Y2FeC2 (space group C2/m), (001) surface, 22.5 Å film by HSE12s → computed band gap 0.00 eV
PdV7 (space group I4/mmm), gold substitutional on palladium (Au_Pd), substituted fraction x = 1/4 by r2SCAN meta-GGA → ΔE_sub 0.35 eV
Ba3Au3Ag2 (space group Cmcm) by SG4 → computed band gap 0.00 eV
Ti2RuNiSb2 (space group I-42d), (110) surface, 4.2 Å film by HSE06 hybrid DFT → computed minimum vertical band gap 0.771 eV
(110) Zn2Pd3Nb surface (space group P4/mmm), film 6.0 angstroms in thickness by HSEsol (remark: doubtful: it includes the strain energy of another functional's geometry) → surface energy 1.90 J/m²
Ta3Mn (space group Pm-3n), neutral Ta-on-Mn antisite, 32-atom cell, Mn-rich by DFT (PBEsol) → defect formation energy 0.76 eV
Pd3Rh2, (0001)-cut slab, t_film ≈ 11 Å, surface ∥ parent {111}_cubic, outermost Rh → Ru by DFT-LDA → computed band gap 0.00 eV
ordered In0.25Ga0.75Se0.875S0.125, nanosheet by r2SCAN meta-GGA → lattice constant a 3.810 Å, lattice constant b 13.24 Å, vertical distance between the top and bottom atoms 5.318 Å
YAgSe2 (space group P-3m1), (10-10) surface, 13.9 Å film by HSE06 hybrid DFT → CBM depth below vacuum 3.92 eV
PtTaTe5 (space group P21/m), neutral vacant tellurium site (Va_Te) (2-fold site), 28-atom supercell, referenced to the pure elements by r2SCAN meta-GGA (remark: doubtful: it includes the strain energy of another functional's geometry) → defect formation energy 1.65 eV
Sn2Ge5 (space group P-1), antimony substitutional on germanium (Sb_Ge) (site 2 of 5), substituted fraction x = 1/20 by DFT-LDA → average DOS within approximately ±0.4 eV of the Fermi level 0.166 states/eV per atom
TiO (space group P-62m), Rh substituting for Ti (3-fold site), 1 in 18 by r2SCAN meta-GGA → ΔE_sub 3.91 eV